| crystal | system | functional | E_f per adsorbate at 8.3 nm⁻² (average, referenced to CH4(g) and H2(g)) [eV] |
|---|---|---|---|
| an adlayer of CH3C on Mo(111) | 1.2 nm² cell | rev-vdW-DF2 | 1.39 |